formula; space group; system; functional; remark; result
SnFe3Ge2; No. 187; FM ordering; PBEsol; -; volume 15.1 Å³/atom
Sn2Si3Ge4C; P3m1; at 4 GPa; r2SCAN; -; computed band gap 0.00 eV
Cd6SSe2Te3; No. 12; -; LDA; -; formation energy -0.35 eV/atom
Sr3HfTi2O9; No. 123; (100) biaxial strain, ε = +0.5%; PBEsol; -; "hole mass (harmonic mean over directions) 1.421 m_e; energy relative to the unstrained cell 0.670 meV/atom; mean in-plane stress, positive in tension 1.961 GPa"
Al2Ga2PSb3; No. 38; -; PBEsol; doubtful: the gap is so narrow that the bands may be crossed or inverted; computed band gap 0.14 eV
MgGeN2; P21/c; +2% biaxial strain in the (010) plane; PET-OMAD-S (machine-learned potential); -; "energy relative to the unstrained cell 6.022 meV/atom; mean in-plane stress, positive in tension 3.970 GPa"
PbAl2S4; Cccm; +2% biaxial strain in the (001) plane; PET-OMat-S (machine-learned potential); -; "energy relative to the unstrained cell 4.961 meV/atom; mean in-plane stress, positive in tension 1.607 GPa"
Zr3Mo2N5; No. 166; (0001) biaxial strain, ε = -1%; optB88-vdW; -; density of states within about 0.2 eV of the Fermi level 0.467 states/eV per atom